Task: estimate the PET-OMat-S+D3(BJ) (machine-learned potential) result for Ga3 S2 Se1 (P1̄).
Answer: volume 23 Å³/atom

Task: estimate the PBE0-1/3 result for Cd1 Hg2 S6 Zn3 (Pmm2) (on the lattice of CdHg2Zn3Se6).
Answer: calculated band gap 2.7 eV